First-principles data

added boron atom in amorphous Al60Ti40, in one cell, at the highest saddle of the easiest endless path, with nearby atoms Al 2.01, Ti 2.05, Ti 2.17, Al 2.25, Ti 2.31 Å away; r²SCAN (remark: a learned potential made the glass; no mode is imaginary here, as the unstable one also moves the host); vibrational frequency of B in the fixed host (lowest of three modes): 190 cm⁻¹; vibrational frequency of B in the fixed host (middle of three modes): 492 cm⁻¹; vibrational frequency of B in the fixed host (highest of three modes): 755 cm⁻¹
subsurface B interstitial in tetragonal MoSi2(110), Mo/Si-terminated, 1.9 B atoms/nm², most stable site up to 2.15 Å deep; rev-vdW-DF2 (remark: metastable, as a structure with a displaced host atom lies lower); vibrational frequency of B in the fixed host (lowest of three modes): 411 cm⁻¹; vibrational frequency of B in the fixed host (middle of three modes): 565 cm⁻¹; vibrational frequency of B in the fixed host (highest of three modes): 602 cm⁻¹